breaking of the Ti-O bond in a cluster model of TiO2, TiF3-OTi(OH)3, on reaction with HCl in the aqueous phase, 3 further explicit waters, etchant at 1 mol/L, its parts already together, a path on which the metal first binds the new group
functional: PBE0-D3(BJ)/SMD//B3LYP-D4
remark: this method missed its lab check; the change with temperature is unreliable; the metal has fewer neighbors than in many solids, so may react far more easily than its film; the metal may hold too few waters; ωB97M-V's barriers on metals are below measured ones; forms with a further bridge, which can be much lower, were left out
base-10 logarithm of the per-bond Eyring rate in s⁻¹ at 80 °C and a pre-associated etchant concentration of 1 mol L⁻¹: 4.1

splitting of the Si–F bond in Si(SiH3)3–F (a cluster mimicking Si after halogen-based etching) by molecular water under aqueous conditions, 6 further explicit waters, in pure water, associative path
functional: ωB97M-V/C-PCM//B3LYP-D4
remark: this method missed its lab check; the change with temperature is unreliable; rough, as its top isn't a saddle
log₁₀(k_TST/s⁻¹) per bond (pure H₂O, 80 °C): -0.6
log₁₀(k_TST/s⁻¹) per bond (pure H₂O, 160 °C): 0.1

the aqueous cleavage of the Si-O bond of SiF3-OSi(OH)3 (a cluster model of SiO2) by H3PO4 with H3O⁺, 3 further explicit waters, etchant at 1 mol/L, its parts already together, associative path
functional: ωB97M-V/C-PCM//B3LYP-D4
remark: this method missed its lab check; the change with temperature is unreliable
base-10 logarithm of the per-bond Eyring rate in s⁻¹ at 80 °C and a pre-associated etchant concentration of 1 mol L⁻¹: 0.8
base-10 logarithm of the per-bond Eyring rate in s⁻¹ at 160 °C and a pre-associated etchant concentration of 1 mol L⁻¹: 0.8

the aqueous cleavage of the Si-O bond of SiH2(SiH3)-OH (a cluster model of silicon) by F⁻, 3 further explicit waters, etchant at 1 mol/L, associative path
functional: DLPNO-CCSD(T)/CBS//B3LYP-D4 plus ωB97M-V/SMD solvation
remark: this method missed its lab check; rough, as its top isn't a saddle
base-10 logarithm of the per-bond Eyring rate in s⁻¹ at 25 °C and an etchant concentration of 1 mol L⁻¹: -2.9

the aqueous cleavage of the Si-C bond of Si(OH)3-CH2SiH3 (a cluster model of SiC or SiCO) by water, 6 further explicit waters, in pure water, associative path
functional: r2SCAN-D4/SMD//B3LYP-D4
remark: this method missed its lab check; the change with temperature is unreliable
log₁₀(k_TST/s⁻¹) per bond (pure H₂O, 80 °C): -12.3
log₁₀(k_TST/s⁻¹) per bond (pure H₂O, 160 °C): -9.6

the aqueous cleavage of the Si-Si bond of SiH-Si at a corner of a ten-atom cage cut from silicon and capped with H, as on a (111) face (a cluster model of silicon) by NH2O⁻, 3 further explicit waters, etchant at 1 mol/L, associative path
functional: LC-ωPBE-D3(BJ)/SMD//B3LYP-D4
remark: this method missed its lab check; the change with temperature is unreliable
base-10 logarithm of the per-bond Eyring rate in s⁻¹ at 80 °C and an etchant concentration of 1 mol L⁻¹: -1.7

SiF3-C2H5 cluster (modelling a low-k film, as deposited or after a plasma) undergoing Si-C bond cleavage by HF in water, 3 further explicit waters, etchant at 1 mol/L, associative path
functional: ωB97M-V/C-PCM//B3LYP-D4
remark: this method missed its lab check; the change with temperature is unreliable
base-10 logarithm of the per-bond Eyring rate in s⁻¹ at 80 °C and an etchant concentration of 1 mol L⁻¹: -10.0

wet-etch step in which aqueous F⁻ breaks the Si-O bond of the SiO2 cluster model Si(OSiH3)(OH)2-OSiH3, 1 further explicit water, etchant at 1 mol/L, associative path
functional: PBE0-D3(BJ)/SMD//B3LYP-D4
remark: this method missed its lab check; the change with temperature is unreliable; with so few waters the barrier may be far off
base-10 logarithm of the per-bond Eyring rate in s⁻¹ at 80 °C and an etchant concentration of 1 mol L⁻¹: 4.8

reaction Si(SiH3)2(OH)-SiH3 + OH⁻ (Si-Si cleavage, aqueous, Si cluster model), 6 further explicit waters, etchant at 1 mol/L, associative path
functional: r2SCAN-D4/SMD//B3LYP-D4
remark: this method missed its lab check; the change with temperature is unreliable
base-10 logarithm of the per-bond Eyring rate in s⁻¹ at 80 °C and an etchant concentration of 1 mol L⁻¹: 4.3

Si-Si back-bond oxidation of corner SiF-Si on an H-saturated Si10 cluster mimicking a (111) silicon face, by H2O2 and HF in water, 3 further explicit waters, etchant at 1 mol/L, its parts already together, multistep oxidation
functional: PBE0-D3(BJ)/SMD//B3LYP-D4
remark: this method missed its lab check; the change with temperature is unreliable
base-10 logarithm of the per-bond Eyring rate in s⁻¹ at 80 °C and a pre-associated etchant concentration of 1 mol L⁻¹: 0.2

the aqueous cleavage of the Sn-O bond of Sn(OH)3-OSn(OH)3 (a cluster model of SnO2) by HF2⁻, 3 further explicit waters, etchant at 1 mol/L, a path on which the metal first binds the new group
functional: ωB97M-V/C-PCM//B3LYP-D4
remark: this method missed its lab check; the metal has fewer neighbors than in many solids, so may react far more easily than its film; the metal may hold too few waters; ωB97M-V's barriers on metals are below measured ones; forms with a further bridge, which can be much lower, were left out
base-10 logarithm of the per-bond Eyring rate in s⁻¹ at 25 °C and an etchant concentration of 1 mol L⁻¹: 3.9

the aqueous cleavage of the Si-O bond of SiF3-OTi(OH)3 (a cluster model of a silicate of Ti) by HF with H3O⁺, 3 further explicit waters, etchant at 1 mol/L, its parts already together, associative path
functional: ωB97M-V/C-PCM//B3LYP-D4
remark: this method missed its lab check; the change with temperature is unreliable; the metal has fewer neighbors than in many solids, so may react far more easily than its film; the metal may hold too few waters; forms with a further bridge, which can be much lower, were left out
base-10 logarithm of the per-bond Eyring rate in s⁻¹ at 80 °C and a pre-associated etchant concentration of 1 mol L⁻¹: 7.3

aqueous cleavage of the Si-O bond of Si(OSi(OH)3)2(OH)-OSi(OH)3 (a cluster model of SiO2) by water (helped by H3PO4), 3 further explicit waters, etchant at 1 mol/L, associative path
functional: LC-ωPBE-D3(BJ)/SMD//B3LYP-D4
remark: this method missed its lab check; the change with temperature is unreliable
base-10 logarithm of the per-bond Eyring rate in s⁻¹ at 80 °C and an etchant concentration of 1 mol L⁻¹: -0.8
base-10 logarithm of the per-bond Eyring rate in s⁻¹ at 160 °C and an etchant concentration of 1 mol L⁻¹: -0.7

breaking of the Ti-O bond in a cluster model of TiO2, Ti(OH)3-OTi(OH)3, on reaction with HF in the aqueous phase, 2 further explicit waters, etchant at 1 mol/L, a path on which the metal first binds the new group
functional: LC-ωPBE-D3(BJ)/SMD//B3LYP-D4
remark: this method missed its lab check; the change with temperature is unreliable; the metal has fewer neighbors than in many solids, so may react far more easily than its film; the metal may hold too few waters; ωB97M-V's barriers on metals are below measured ones; forms with a further bridge, which can be much lower, were left out
base-10 logarithm of the per-bond Eyring rate in s⁻¹ at 80 °C and an etchant concentration of 1 mol L⁻¹: 5.7

reaction of Sn(OH)3-OZn(OH)(H2O)2 with H3PO4 in water breaking the Sn-O bond (cluster model of an In, Ga, Zn or Sn oxide such as IGZO or ITO), 3 further explicit waters, etchant at 1 mol/L, a path on which the metal first binds the new group
functional: PBE0-D3(BJ)/SMD//B3LYP-D4
remark: this method missed its lab check; the change with temperature is unreliable; the metal has fewer neighbors than in many solids, so may react far more easily than its film; the metal may hold too few waters; ωB97M-V's barriers on metals are below measured ones; forms with a further bridge, which can be much lower, were left out
base-10 logarithm of the per-bond Eyring rate in s⁻¹ at 80 °C and an etchant concentration of 1 mol L⁻¹: 6.1
base-10 logarithm of the per-bond Eyring rate in s⁻¹ at 160 °C and an etchant concentration of 1 mol L⁻¹: 7.5

aqueous cleavage of the Ge-Si bond of Ge(OH)-Si at a corner of a ten-atom cage cut from silicon and capped with H, as on a (111) face, with Si elsewhere (a cluster model of SiGe) by water, 3 further explicit waters, in pure water, direct path with no adduct
functional: PBE0-D3(BJ)/SMD//B3LYP-D4
remark: this method missed its lab check; the change with temperature is unreliable; ωB97M-V's barriers for Ge and SiGe are far above those from measured etch rates
log₁₀(k_TST/s⁻¹) per bond (pure H₂O, 80 °C): -10.2
log₁₀(k_TST/s⁻¹) per bond (pure H₂O, 160 °C): -7.5

aqueous oxidation of the Si-H bond of Si(SiH3)F2-H (a cluster model of silicon) by H2O2 with HF, 3 further explicit waters, etchant at 1 mol/L, its parts already together, multistep oxidation
functional: DLPNO-CCSD(T)/CBS//B3LYP-D4 plus ωB97M-V/SMD solvation
remark: this method missed its lab check; the change with temperature is unreliable
base-10 logarithm of the per-bond Eyring rate in s⁻¹ at 80 °C and a pre-associated etchant concentration of 1 mol L⁻¹: -1.5

hydrolytic Si–N scission mediated by aqueous NH3 in a Si(NH2)(OH)2-NH2 cluster representing silicon nitride, 3 further explicit waters, etchant at 1 mol/L, associative path
functional: ωB97M-V/C-PCM//B3LYP-D4
remark: this method missed its lab check; the change with temperature is unreliable; ωB97M-V's Si-N barriers are far below those from measured etch rates
base-10 logarithm of the per-bond Eyring rate in s⁻¹ at 80 °C and an etchant concentration of 1 mol L⁻¹: 2.8

the aqueous cleavage of the Si-N bond of SiF3-N(SiH3)2 (a cluster model of silicon nitride) by OH⁻, 2 further explicit waters, etchant at 1 mol/L, associative path
functional: PBE0-D3(BJ)/SMD//B3LYP-D4
remark: this method missed its lab check; the change with temperature is unreliable; ωB97M-V's Si-N barriers are far below those from measured etch rates
base-10 logarithm of the per-bond Eyring rate in s⁻¹ at 80 °C and an etchant concentration of 1 mol L⁻¹: 2.3

reaction of Sn(OH)3-OIn(OH)2(H2O) with HF in water breaking the Sn-O bond (cluster model of an In, Ga, Zn or Sn oxide such as IGZO or ITO), 3 further explicit waters, etchant at 1 mol/L, a path on which the metal first binds the new group
functional: ωB97M-V/C-PCM//B3LYP-D4
remark: this method missed its lab check; the change with temperature is unreliable; the metal has fewer neighbors than in many solids, so may react far more easily than its film; the metal may hold too few waters; ωB97M-V's barriers on metals are below measured ones; forms with a further bridge, which can be much lower, were left out
base-10 logarithm of the per-bond Eyring rate in s⁻¹ at 80 °C and an etchant concentration of 1 mol L⁻¹: 6.2

Si-O bond breaking by HF2⁻(aq) in SiO2 modeled as a Si(OH)2F-OSiH3 cluster, 6 further explicit waters, etchant at 1 mol/L, associative path
functional: LC-ωPBE-D3(BJ)/SMD//B3LYP-D4
remark: this method missed its lab check; the change with temperature is unreliable
base-10 logarithm of the per-bond Eyring rate in s⁻¹ at 80 °C and an etchant concentration of 1 mol L⁻¹: 5.5

Si-O bond breaking by H2O, with assistance from H3PO4, in the water-solvated SiF3-OSi(OH)F2 cluster model of SiO2, 3 further explicit waters, etchant at 1 mol/L, associative path
functional: r2SCAN-D4/SMD//B3LYP-D4
remark: this method missed its lab check; the change with temperature is unreliable; a lower path may exist
base-10 logarithm of the per-bond Eyring rate in s⁻¹ at 80 °C and an etchant concentration of 1 mol L⁻¹: 5.4
base-10 logarithm of the per-bond Eyring rate in s⁻¹ at 160 °C and an etchant concentration of 1 mol L⁻¹: 5.6

Ti-O bond breaking by HF2⁻(aq) in TiO2 modeled as a Ti(OH)3-OTi(OH)3 cluster, 1 further explicit water, etchant at 1 mol/L, a path on which the metal first binds the new group
functional: LC-ωPBE-D3(BJ)/SMD//B3LYP-D4
remark: this method missed its lab check; the change with temperature is unreliable; the metal has fewer neighbors than in many solids, so may react far more easily than its film; the metal may hold too few waters; with so few waters the barrier may be far off; ωB97M-V's barriers on metals are below measured ones; forms with a further bridge, which can be much lower, were left out
base-10 logarithm of the per-bond Eyring rate in s⁻¹ at 80 °C and an etchant concentration of 1 mol L⁻¹: 6.2

breaking of the Si–N bond in the SiCN model compound Si(CH3)(NH2)2-NHSiH3 by HF combined with HCl under aqueous conditions, 3 further explicit waters, etchant at 1 mol/L, its parts already together, associative path
functional: LC-ωPBE-D3(BJ)/SMD//B3LYP-D4
remark: this method missed its lab check; the change with temperature is unreliable; probably overstates the barrier, as another protonated group would leave first; ωB97M-V's Si-N barriers are far below those from measured etch rates
base-10 logarithm of the per-bond Eyring rate in s⁻¹ at 80 °C and a pre-associated etchant concentration of 1 mol L⁻¹: 4.5